DFT results

r2SCAN+rVV10 predicts that Hg₃Te₂Se (space group Imm2) (remark: metallic, and in good metals electrons carry most of the heat) has a bulk over shear modulus of 3.55, a longitudinal sound speed of 2.83 km/s, a transverse sound speed of 1.28 km/s, a mean sound speed of 1.44 km/s, a Debye temperature of 134 K and a minimum lattice thermal conductivity of 0.29 W/(m K).

DFT-r2SCAN predicts that MgScNb2N4 (space group P2/m) (remark: metallic, and in good metals electrons carry most of the heat) has a bulk over shear modulus of 1.61, a longitudinal sound speed of 8.69 km/s, a transverse sound speed of 5.07 km/s, a mean sound speed of 5.62 km/s, a Debye temperature of 761 K and a minimum lattice thermal conductivity of 2.2 W/(m K).

r2SCAN+U gives MgMnP₂O₇ (space group C2) a bulk over shear modulus of 2.13, a longitudinal sound speed of 7.68 km/s, a transverse sound speed of 4.12 km/s, a mean sound speed of 4.61 km/s, a Debye temperature of 616 K and a minimum lattice thermal conductivity of 1.8 W/(m K).

r2SCAN+U predicts that NaSr₂CrF₈ (space group P2₁/c) has a bulk over shear modulus of 2.02, a longitudinal sound speed of 4.75 km/s, a transverse sound speed of 2.59 km/s, a mean sound speed of 2.89 km/s, a Debye temperature of 359 K and a minimum lattice thermal conductivity of 0.96 W/(m K).

DFT-r2SCAN predicts that Sr₂Rh₅Si₄ (space group Fmmm) (remark: metallic, and in good metals electrons carry most of the heat) has a bulk over shear modulus of 2.13, a longitudinal sound speed of 5.46 km/s, a transverse sound speed of 2.94 km/s, a mean sound speed of 3.28 km/s, a Debye temperature of 374 K and a minimum lattice thermal conductivity of 0.92 W/(m K).

r2SCAN+rVV10 predicts that C₈H₄K₂O₄ (space group P2₁/c) has a bulk over shear modulus of 2.69, a longitudinal sound speed of 4.51 km/s, a transverse sound speed of 2.25 km/s, a mean sound speed of 2.52 km/s, a Debye temperature of 331 K and a minimum lattice thermal conductivity of 0.97 W/(m K).

DFT-r2SCAN predicts that SrNi₄In₆ (space group I4̄2m) (remark: metallic, and in good metals electrons carry most of the heat) has a bulk over shear modulus of 1.81, a longitudinal sound speed of 4.40 km/s, a transverse sound speed of 2.48 km/s, a mean sound speed of 2.76 km/s, a Debye temperature of 305 K and a minimum lattice thermal conductivity of 0.72 W/(m K).

r2SCAN+rVV10 predicts that Ag4Sn2Te5 (space group R-3m) (remark: metallic, and in good metals electrons carry most of the heat) has a bulk over shear modulus of 5.72, a longitudinal sound speed of 3.00 km/s, a transverse sound speed of 1.13 km/s, a mean sound speed of 1.28 km/s, a Debye temperature of 124 K and a minimum lattice thermal conductivity of 0.31 W/(m K).

r2SCAN+rVV10 predicts that SrIn₂S₄ (space group Fddd) has a bulk over shear modulus of 1.95, a longitudinal sound speed of 4.10 km/s, a transverse sound speed of 2.26 km/s, a mean sound speed of 2.52 km/s, a Debye temperature of 254 K and a minimum lattice thermal conductivity of 0.55 W/(m K).

DFT-r2SCAN gives VFe2Pt (space group P4/mmm) (remark: metallic, and in good metals electrons carry most of the heat) a bulk over shear modulus of 1.89, a longitudinal sound speed of 5.23 km/s, a transverse sound speed of 2.91 km/s, a mean sound speed of 3.24 km/s, a Debye temperature of 409 K and a minimum lattice thermal conductivity of 1.1 W/(m K).

DFT-r2SCAN predicts that BaCaPt₂Sn₄ (space group Amm2) (remark: metallic, and in good metals electrons carry most of the heat) has a bulk over shear modulus of 2.50, a longitudinal sound speed of 3.30 km/s, a transverse sound speed of 1.68 km/s, a mean sound speed of 1.89 km/s, a Debye temperature of 191 K and a minimum lattice thermal conductivity of 0.43 W/(m K).

DFT-r2SCAN gives Sr3Au8 (space group Immm) (remark: metallic, and in good metals electrons carry most of the heat) a bulk over shear modulus of 4.21, a longitudinal sound speed of 2.72 km/s, a transverse sound speed of 1.16 km/s, a mean sound speed of 1.31 km/s, a Debye temperature of 134 K and a minimum lattice thermal conductivity of 0.33 W/(m K).

DFT-r2SCAN predicts that V₄CrSi₃ (space group I4/mcm) (remark: metallic, and in good metals electrons carry most of the heat) has a bulk over shear modulus of 1.44, a longitudinal sound speed of 8.10 km/s, a transverse sound speed of 4.86 km/s, a mean sound speed of 5.38 km/s, a Debye temperature of 686 K and a minimum lattice thermal conductivity of 1.8 W/(m K).

DFT-r2SCAN gives CaLaAgS₃ (space group Cmcm) a bulk over shear modulus of 3.35, a longitudinal sound speed of 3.95 km/s, a transverse sound speed of 1.82 km/s, a mean sound speed of 2.06 km/s, a Debye temperature of 212 K and a minimum lattice thermal conductivity of 0.51 W/(m K).

DFT-r2SCAN gives V₆SiC₄ (space group Cmcm) (remark: metallic, and in good metals electrons carry most of the heat) a bulk over shear modulus of 1.66, a longitudinal sound speed of 8.98 km/s, a transverse sound speed of 5.19 km/s, a mean sound speed of 5.76 km/s, a Debye temperature of 792 K and a minimum lattice thermal conductivity of 2.3 W/(m K).

DFT-r2SCAN gives MnRhS₄ (space group P2₁/c) a bulk over shear modulus of 1.28, a longitudinal sound speed of 7.69 km/s, a transverse sound speed of 4.76 km/s, a mean sound speed of 5.24 km/s, a Debye temperature of 645 K and a minimum lattice thermal conductivity of 1.6 W/(m K).

DFT-r2SCAN predicts that Mg₄Pd₂Ag₃ (space group P3̄m1) (remark: metallic, and in good metals electrons carry most of the heat) has a bulk over shear modulus of 3.98, a longitudinal sound speed of 4.07 km/s, a transverse sound speed of 1.77 km/s, a mean sound speed of 1.99 km/s, a Debye temperature of 231 K and a minimum lattice thermal conductivity of 0.64 W/(m K).

DFT-r2SCAN predicts that La₅PtGe₂ (space group Pbam) (remark: metallic, and in good metals electrons carry most of the heat) has a bulk over shear modulus of 2.05, a longitudinal sound speed of 3.53 km/s, a transverse sound speed of 1.92 km/s, a mean sound speed of 2.14 km/s, a Debye temperature of 206 K and a minimum lattice thermal conductivity of 0.43 W/(m K).

r2SCAN+rVV10 predicts that rhombohedral BiI₃ has a bulk over shear modulus of 1.74, a longitudinal sound speed of 1.93 km/s, a transverse sound speed of 1.10 km/s, a mean sound speed of 1.22 km/s, a Debye temperature of 104 K and a minimum lattice thermal conductivity of 0.19 W/(m K).

r2SCAN+rVV10 gives Ba₆Sn₇S₂₀ (space group C2/c) a bulk over shear modulus of 2.00, a longitudinal sound speed of 3.76 km/s, a transverse sound speed of 2.06 km/s, a mean sound speed of 2.30 km/s, a Debye temperature of 227 K and a minimum lattice thermal conductivity of 0.48 W/(m K).

DFT-r2SCAN predicts that Cd₂Sb₂O₇ (space group Imma) has a bulk over shear modulus of 1.98, a longitudinal sound speed of 6.40 km/s, a transverse sound speed of 3.51 km/s, a mean sound speed of 3.91 km/s, a Debye temperature of 503 K and a minimum lattice thermal conductivity of 1.4 W/(m K).

DFT-r2SCAN gives Y₆NiGa₂ (space group P6̄2m) (remark: metallic, and in good metals electrons carry most of the heat) a bulk over shear modulus of 2.03, a longitudinal sound speed of 4.30 km/s, a transverse sound speed of 2.35 km/s, a mean sound speed of 2.62 km/s, a Debye temperature of 263 K and a minimum lattice thermal conductivity of 0.57 W/(m K).

DFT-r2SCAN gives Y₂MgNi₂ (space group P4/mbm) (remark: metallic, and in good metals electrons carry most of the heat) a bulk over shear modulus of 2.58, a longitudinal sound speed of 4.61 km/s, a transverse sound speed of 2.33 km/s, a mean sound speed of 2.61 km/s, a Debye temperature of 286 K and a minimum lattice thermal conductivity of 0.70 W/(m K).

DFT-r2SCAN gives CsMg₂Zn₂P₃ (space group Pmmm) a bulk over shear modulus of 1.49, a longitudinal sound speed of 4.43 km/s, a transverse sound speed of 2.64 km/s, a mean sound speed of 2.92 km/s, a Debye temperature of 305 K and a minimum lattice thermal conductivity of 0.66 W/(m K).

DFT-r2SCAN gives Ba₃CaMg₄ (space group P4/mmm) (remark: metallic, and in good metals electrons carry most of the heat) a bulk over shear modulus of 1.53, a longitudinal sound speed of 3.43 km/s, a transverse sound speed of 2.03 km/s, a mean sound speed of 2.25 km/s, a Debye temperature of 197 K and a minimum lattice thermal conductivity of 0.36 W/(m K).

DFT-r2SCAN gives V₆AlAs (space group Pm3̄) (remark: metallic, and in good metals electrons carry most of the heat) a bulk over shear modulus of 2.90, a longitudinal sound speed of 6.55 km/s, a transverse sound speed of 3.18 km/s, a mean sound speed of 3.58 km/s, a Debye temperature of 449 K and a minimum lattice thermal conductivity of 1.3 W/(m K).

DFT-r2SCAN gives Ba₃Ca₂Au₄Zn₂ (space group P3̄m1) (remark: metallic, and in good metals electrons carry most of the heat) a bulk over shear modulus of 3.24, a longitudinal sound speed of 2.71 km/s, a transverse sound speed of 1.27 km/s, a mean sound speed of 1.43 km/s, a Debye temperature of 136 K and a minimum lattice thermal conductivity of 0.30 W/(m K).

DFT-r2SCAN gives TiPd3In (space group C2/c) (remark: metallic, and in good metals electrons carry most of the heat) a bulk over shear modulus of 3.33, a longitudinal sound speed of 4.76 km/s, a transverse sound speed of 2.20 km/s, a mean sound speed of 2.48 km/s, a Debye temperature of 294 K and a minimum lattice thermal conductivity of 0.81 W/(m K).

r2SCAN+rVV10 predicts that C₁₀H₈ClCuN₂S (space group P1̄) has a bulk over shear modulus of 2.32, a longitudinal sound speed of 3.55 km/s, a transverse sound speed of 1.86 km/s, a mean sound speed of 2.08 km/s, a Debye temperature of 279 K and a minimum lattice thermal conductivity of 0.82 W/(m K).

DFT-r2SCAN gives Na6VH8 (space group Fm-3m) a bulk over shear modulus of 1.35, a longitudinal sound speed of 5.78 km/s, a transverse sound speed of 3.53 km/s, a mean sound speed of 3.90 km/s, a Debye temperature of 487 K and a minimum lattice thermal conductivity of 1.3 W/(m K).

DFT-r2SCAN predicts that Ta₃W₂Cr (space group Cmmm) (remark: metallic, and in good metals electrons carry most of the heat) has a bulk over shear modulus of 2.60, a longitudinal sound speed of 4.38 km/s, a transverse sound speed of 2.21 km/s, a mean sound speed of 2.47 km/s, a Debye temperature of 291 K and a minimum lattice thermal conductivity of 0.76 W/(m K).

DFT-r2SCAN gives La2RhIrAs2O2 (space group P-4m2) (remark: metallic, and in good metals electrons carry most of the heat) a bulk over shear modulus of 2.03, a longitudinal sound speed of 4.49 km/s, a transverse sound speed of 2.45 km/s, a mean sound speed of 2.73 km/s, a Debye temperature of 309 K and a minimum lattice thermal conductivity of 0.76 W/(m K).